Simulation summary

1. diffusion of the pair of substitutional Si and a vacancy on Al sites along the Σ5 (310)[001] symmetric tilt grain boundary in L12 Al3Sc: GGA-PBEsol (remark: not checked against measurements) migration barrier (along [001]) 1.53 eV, migration barrier (along [1-30]) 2.06 eV, migration barrier in the easiest direction minus the bulk's 0.47 eV, migration barrier in the easiest direction minus the bulk's, plus the segregation energy -1.05 eV
2. HfO₂(-111) (monoclinic, hydroxylated, 2.3 terminal OH nm⁻² + 2.3 bridging OH nm⁻²), surface Hf atom (bonded to 6 O, and to F of the adsorbate; 1.8 Å below the adsorbate-free surface's top heavy atom) beside intact adsorbed CH3F, adsorbate coverage of 0.76 per nm²: PBEsol ΔSCF on r2SCAN+rVV10 geometries (remark: its lab check passed, but had no case like this; its calibration, in a metal, may not carry over; less sure for a transition metal in a compound) core-level Hf 4f7/2 binding energy (from the vacuum level of the adsorbate-free surface, calibrated to one measured line) 21.23 eV